r2SCAN meta-GGA run on Be-for-W substitution in amorphous W₃₉Si₂₃N₃₈, mean across local environments, one per site (remark: not checked against measurements; a learned potential made the glass; the glass settled further at some sites) finished: substitution energy relative to bulk Be and bulk W = 0.06 eV
rev-vdW-DF2 run on Ru substituting for one Ni atom at a depth of 1.4 Å in Al-terminated NiAl(100) (remark: this method missed its lab check on pure metals; the clean slab may be magnetic) finished: formation energy of substitutional Ru on the Ni site, referenced to solid Ru and ferromagnetic solid Ni = -0.21 eV